Simulation summary

formula  symmetry  system  theory  result
Ga6AlP2As5  Cm  -0.5% uniaxial strain along [100]  GFN1-xTB (tight binding)  total energy per atom referenced to zero strain 0.109 meV atom⁻¹; σ (uniaxial, tension positive) -0.300 GPa
RuV2NbO8  Cm  +1.5% uniaxial strain along [001]  PET-OMat-S (machine-learned potential)  total energy per atom referenced to zero strain 1.635 meV atom⁻¹; σ (uniaxial, tension positive) 2.621 GPa
ordered InP0.6Sb0.4  Cm  +1.2% biaxial strain in the (001) plane  MACE-MPA-0 (machine-learned potential)  total energy per atom referenced to zero strain 1.959 meV atom⁻¹; mean in-plane stress σ∥ (positive = tensile) 0.861 GPa
PbSbS2Br  C2/m  +1% uniaxial strain along [100]  SevenNet-l3i5 (machine-learned potential)  total energy per atom referenced to zero strain 0.262 meV atom⁻¹; σ (uniaxial, tension positive) 0.286 GPa